## Hf2VSi2Ge (Cmmm)
r2SCAN meta-GGA results
volume: 16 A^3/atom

## NiAg2Cu3Ir (Cm)
r2SCAN meta-GGA results
volume: 13 A^3/atom

## BaSrCd3Hg (R3m)
r2SCAN meta-GGA results
volume: 29 A^3/atom

## In3GaBP2As3 (C2)
r2SCAN meta-GGA results
volume: 23 A^3/atom